| Compound | Space group | Method | Remark | Heat of formation [eV per atom] |
|---|---|---|---|---|
| IrCuAl$_{2}$ | P4/mmm | LDA | doubtful: it includes the strain energy of another functional's geometry | -0.6 |